Crystal & Space group & Functional & V/N [Å3/atom] \\
\hline
Au₂ThCsSb₂ & P6₃/mmc & r²SCAN & 31.7 \\
SbSe & R-3m & r²SCAN+D4 & 27.1 \\
Ba3In2N4 & C2/c & r²SCAN & 20.2 \\
AgTa₂₈Te₄Se₄ & P-42m & r²SCAN+rVV10 & 19.8 \\
MgY₄As₄Te & I4/mmm & r²SCAN & 25.1 \\
pentafluorophosphorane & P6₃/mmc & r²SCAN+rVV10 & 12.5 \\
In₃Sc₅Sr₂O₂ & I4/mmm & r²SCAN & 22.4 \\
PdK₂S & Cmcm & r²SCANh & 24.8 \\